Relaxed structures from a DFT study of Mo at the coincidence interface of Rh(111) with N-terminated WC-type TaN(0001)

They can include metastable forms and reference structures, such as a clean host or a free molecule. Learned potentials proposed many of the starting structures, and made any amorphous part.

A slab (MoN52Rh95Ta39), relaxed in r2SCAN with the first 42 atoms held:
187
Lattice="10.7495 0 0 -5.3747 9.3093 0 0 0 33.78" pbc="T T F"
Ta 4.554 0.231 13.391
Ta 7.436 0.96 13.391
Ta -0.397 1.681 13.361
Ta 2.486 2.393 13.37
Ta 5.363 3.092 13.391
Ta 8.27 3.801 13.37
Ta 0.41 4.53 13.402
Ta 3.281 5.257 13.361
Ta 6.184 5.95 13.358
Ta -1.655 6.654 13.361
Ta 1.222 7.397 13.37
Ta 4.126 8.129 13.358
Ta -3.707 8.822 13.358
N 9.144 0.483 14.499
N 1.273 1.152 14.492
N 4.922 4.809 14.499
N -2.947 5.472 14.492
N 2.904 6.967 14.492
N 5.784 7.633 14.461
N -2.088 8.299 14.499
N 4.104 1.91 14.599
N 7.043 2.641 14.599
N -0.821 3.291 14.59
N 2.099 4.084 14.59
N -0.048 6.216 14.59
N 0.832 9.04 14.599
Rh 7.085 0.591 16.331
Rh 4.41 0.719 16.331
Rh 3.083 2.949 16.259
Rh 5.859 2.972 16.331
Rh 8.452 3.007 16.259
Rh 0.443 7.636 16.259
Rh 9.723 0.604 16.385
Rh 1.655 0.696 16.383
Rh 0.285 2.982 16.377
Rh 1.813 5.197 16.377
Rh 4.528 5.25 16.385
Rh -0.869 5.412 16.377
Rh 7.215 5.369 16.383
Rh 3.107 7.526 16.383
Rh 5.784 7.633 16.429
Rh -2.273 7.738 16.385
N 9.09 0.481 6.507
N 1.235 1.196 6.505
N 4.129 1.912 6.512
N 7.023 2.629 6.512
N -0.832 3.346 6.511
N 2.061 4.06 6.511
N 4.956 4.776 6.507
N -2.9 5.493 6.505
N -0.004 6.209 6.511
N 2.889 6.925 6.505
N 5.783 7.641 6.499
N -2.072 8.357 6.507
N 0.822 9.074 6.512
Ta 4.544 0.234 7.523
Ta 7.437 0.954 7.522
Ta -0.419 1.671 7.517
Ta 2.474 2.383 7.52
Ta 5.368 3.099 7.523
Ta 8.264 3.819 7.52
Ta 0.408 4.532 7.526
Ta 3.301 5.247 7.517
Ta 6.196 5.965 7.511
Ta -1.657 6.68 7.517
Ta 1.237 7.396 7.52
Ta 4.129 8.114 7.511
Ta -3.725 8.829 7.511
N 9.09 0.477 9.094
N 1.241 1.191 9.093
N 4.134 1.903 9.101
N 7.023 2.618 9.101
N -0.828 3.338 9.1
N 2.061 4.053 9.1
N 4.954 4.764 9.094
N -2.897 5.48 9.093
N -0.003 6.197 9.1
N 2.886 6.918 9.093
N 5.785 7.633 9.087
N -2.065 8.348 9.094
N 0.822 9.067 9.101
Ta 4.545 0.234 10.485
Ta 7.437 0.95 10.485
Ta -0.413 1.668 10.476
Ta 2.48 2.384 10.48
Ta 5.371 3.097 10.485
Ta 8.266 3.811 10.48
Ta 0.41 4.53 10.49
Ta 3.3 5.248 10.476
Ta 6.196 5.959 10.469
Ta -1.657 6.674 10.476
Ta 1.233 7.396 10.48
Ta 4.129 8.114 10.469
Ta -3.721 8.827 10.469
N 9.09 0.48 11.883
N 1.254 1.194 11.876
N 4.136 1.909 11.909
N 7.026 2.614 11.91
N -0.822 3.335 11.899
N 2.061 4.061 11.899
N 4.952 4.764 11.883
N -2.901 5.467 11.876
N -0.01 6.194 11.899
N 2.876 6.93 11.876
N 5.784 7.633 11.864
N -2.064 8.347 11.883
N 0.817 9.068 11.909
Rh 1.728 2.212 18.543
Rh 4.436 2.219 18.526
Rh 7.14 2.2 18.538
Rh -2.257 4.552 18.542
Rh 1.76 6.833 18.543
Rh 0.399 9.175 18.526
Rh -0.958 2.198 18.55
Rh 0.41 4.532 18.564
Rh 3.115 4.513 18.553
Rh 5.815 4.53 18.557
Rh 4.453 6.843 18.571
Rh -3.615 6.877 18.572
Rh -0.927 6.884 18.552
Rh -4.983 9.184 18.572
Rh -2.291 9.214 18.559
Rh 3.08 9.159 18.556
Rh 0.407 1.432 20.743
Rh 3.098 1.429 20.741
Rh 5.786 1.429 20.727
Rh 8.465 1.436 20.729
Rh 4.437 3.749 20.733
Rh -0.937 3.763 20.734
Rh 1.751 3.751 20.735
Rh 7.126 3.752 20.735
Rh -2.271 6.089 20.743
Rh 0.418 6.084 20.735
Rh 3.097 6.078 20.742
Rh -0.926 8.412 20.735
Rh 1.754 8.413 20.739
Rh 5.786 6.081 20.754
Rh -3.617 8.416 20.759
Rh 4.438 8.411 20.754
Rh 4.453 0.663 22.92
Rh 7.128 0.654 22.944
Rh 9.806 0.663 22.922
Rh 3.1 2.981 22.949
Rh 5.789 2.981 22.944
Rh 8.475 2.979 22.944
Rh 4.446 5.312 22.949
Rh 7.134 5.294 22.923
Rh 0.406 7.638 22.949
Rh 1.754 0.657 22.952
Rh 0.412 2.98 22.955
Rh -0.934 5.309 22.955
Rh 1.754 5.309 22.954
Rh -2.276 7.637 22.95
Rh 3.1 7.637 22.951
Rh 5.787 7.637 22.954
Rh -0.935 2.2 25.122
Rh 1.757 2.212 25.134
Rh 4.444 2.202 25.12
Rh 7.128 2.205 25.14
Rh -2.282 4.533 25.122
Rh 0.405 4.531 25.136
Rh 3.103 4.532 25.134
Rh 5.791 4.535 25.12
Rh -0.931 6.859 25.133
Rh 1.752 6.869 25.134
Rh 4.437 6.86 25.132
Rh 0.404 9.193 25.119
Rh 3.1 9.194 25.121
Rh -3.62 6.874 25.165
Rh -4.952 9.184 25.166
Rh -2.286 9.184 25.165
Mo -3.619 8.414 27.212
Rh 0.428 1.423 27.299
Rh 3.084 1.422 27.3
Rh 5.778 1.425 27.278
Rh 8.485 1.427 27.278
Rh -0.933 3.759 27.292
Rh 1.756 3.755 27.286
Rh 4.446 3.758 27.288
Rh 7.133 3.771 27.279
Rh -2.275 6.104 27.299
Rh 0.411 6.086 27.286
Rh 3.103 6.088 27.284
Rh 5.788 6.104 27.297
Rh -0.945 8.403 27.297
Rh 1.757 8.414 27.29
Rh 4.459 8.404 27.298
